wurtzite GaN with Zn on 18.8% of the cation sites and compensating vacancies on 6.25% of the N sites (stress-free, one quasi-random Ga39Zn9N45 cell, uniform polarization reversal through the layered hexagonal structure) was studied in r2SCAN meta-GGA (remark: not checked against measurements), where its ferroelectric switching barrier equals 360.5 meV per formula unit and its energy difference between the reversed and initial states at fixed dopant positions equals 14.4 meV per formula unit.
scandium-doped Hf0.5Zr0.5O2 in the polar Pca2_1 phase, Sc on 6.25% of cation sites with compensating V_O on 1.56% of O sites ((001) epitaxial film, biaxial strain of +3%, alloy modelled by one Hf15Zr15Sc2O63 SQS, spatially uniform switching by oxygen transit through the metal planes, via Pbcm) was studied in r2SCAN meta-GGA (remark: not checked against measurements), where its ferroelectric switching barrier equals 178.4 meV per formula unit, its energy difference between the reversed and initial states at fixed dopant positions equals 3.3 meV per formula unit and its half of the polarisation reversal 2P_s along the c-axis equals 74.5 μC/cm2.
Within GGA-PBEsol, w-GaN:Yb with Yb at 33.3% of cation sites (cell relaxed to zero stress, single Ga32Yb16N48 SQS, all units switched together via the layered hexagonal phase) (remark: not checked against measurements) is found to have a ferroelectric switching barrier of 218.8 meV per formula unit, an energy difference between the reversed and initial states at fixed dopant positions of 1.3 meV per formula unit and a half of the polarisation reversal 2P_s along the c-axis of 109.7 μC/cm2.
Within r²SCAN+rVV10, germanium-doped ZrO2 in the polar Pca2_1 phase, Ge on 6.25% of cation sites ((001) thin film, +2% epitaxial strain, one Zr30Ge2O64 SQS supercell, lowest unconstrained path found for ferroelectric switching of 32 f.u.) (remark: not checked against measurements; the path passes a structure below both polar states; its saddle is one of uniform reversal) is found to have a ferroelectric switching barrier of 0.8 meV per formula unit.
silicon-doped HfO2 in the polar Pca2_1 phase, Si on 6.25% of cation sites ((001) epitaxial film, biaxial strain of -3%, alloy modelled by one Hf30Si2O64 SQS, spatially uniform switching by oxygen transit through the metal planes, via Pbcm) was studied in r²SCAN+rVV10 (remark: not checked against measurements), where its ferroelectric switching barrier equals 143.3 meV per formula unit, its energy difference between the reversed and initial states at fixed dopant positions equals 0.3 meV per formula unit and its half of the polarisation reversal 2P_s along the c-axis equals 73.2 μC/cm2.
Within HSE06 on r²SCAN+rVV10 geometries, polar o-ZrO2 co-doped on the cation sublattice with Ca (3.12%) and Ta (6.25%) (stress-free, one Zr29Ta2CaO64 SQS, most favourable unconstrained ferroelectric reversal path identified in a cell of 32 f.u.) (remark: not checked against measurements) is found to have a ferroelectric switching barrier of 33.0 meV per formula unit.
w-Al0.75Sc0.25N:Gd with Gd at 16.7% of cation sites (stress-free, one Al28Sc12Gd8N48 SQS, most favourable unconstrained ferroelectric reversal path identified in a cell of 48 f.u.) was studied in GGA-PBEsol (remark: not checked against measurements), where its ferroelectric switching barrier equals 45.4 meV per formula unit.
w-GaN:Gd with Gd at 16.7% of cation sites ((0001) thin film, +2% epitaxial strain, one Ga40Gd8N48 SQS supercell, lowest unconstrained path found for ferroelectric switching of 48 f.u.) was studied in r²SCAN+rVV10 (remark: not checked against measurements), where its ferroelectric switching barrier equals 80.8 meV per formula unit.
polar o-HfO2 co-doped on the cation sublattice with La (12.5%) and W (6.25%) (stress-free, one Hf26La4W2O64 SQS, homogeneous ferroelectric reversal, oxygen shifting across the cation planes via the Pbcm phase) was studied in r²SCAN+rVV10 (remark: not checked against measurements), where its ferroelectric switching barrier equals 163.4 meV per formula unit, its energy difference between the reversed and initial states at fixed dopant positions equals -2.2 meV per formula unit and its half of the polarisation reversal 2P_s along the c-axis equals 74.1 μC/cm2.
Within DFT-LDA, w-AlN:Gd with Gd at 16.7% of cation sites (Al40Gd8N48 SQS (one configuration), (0001) film strained biaxially by 0%, homogeneous +P to -P or reverse switching through the layered hexagonal structure) (remark: not checked against measurements) is found to have a ferroelectric switching barrier of 399.2 meV per formula unit and an energy difference between the reversed and initial states at fixed dopant positions of 6.8 meV per formula unit.
aluminum-doped HfO2 in the polar Pca2_1 phase, Al on 6.25% of cation sites with compensating V_O on 1.56% of O sites ((001) epitaxial film, biaxial strain of 0%, alloy modelled by one Hf30Al2O63 SQS, spatially uniform switching by oxygen transit through the metal planes, via Pbcm) was studied in GGA-PBEsol (remark: not checked against measurements), where its ferroelectric switching barrier equals 157.6 meV per formula unit, its energy difference between the reversed and initial states at fixed dopant positions equals 12.2 meV per formula unit and its half of the polarisation reversal 2P_s along the c-axis equals 71.4 μC/cm2.
polar orthorhombic (Pca21) HfO2 with Ta on 3.12% of the cation sites and N on 1.56% of the anion sites (stress-free, one Hf31TaO63N SQS, homogeneous ferroelectric reversal, oxygen shifting across the cation planes via the Pbcm phase) was studied in GGA-PBEsol (remark: not checked against measurements), where its ferroelectric switching barrier equals 161.1 meV per formula unit, its energy difference between the reversed and initial states at fixed dopant positions equals 2.7 meV per formula unit and its half of the polarisation reversal 2P_s along the c-axis equals 67.6 μC/cm2.